First-principles data

According to r²SCAN+rVV10, the reaction GeCl2(g) → GeCl2* (addition to dangling bonds; the Ge atom bridges the two sites) at the two atoms of one dimer (bare Si and bare Si) on adsorbate-free Si(001)-(2×1) (2.36 nm² cell) (remark: other bonds change too) has a zero-point correction to the reaction energy (from the separated reactants to the product) of 0.04 eV.